Simulation summary

[r2SCAN] Mg₃NiIr₂In₃ in P-62m: average Bader volume per Mg atom = 5.8 Å³, average Bader volume per Ni atom = 17.3 Å³, average Bader volume per Ir atom = 29.4 Å³, average Bader volume per In atom = 20.9 Å³